Σ13 (431)[-111] symmetric tilt grain boundary in bcc V; r2SCAN meta-GGA; nearest-neighbour V–V spacing (minimum) 2.25 Å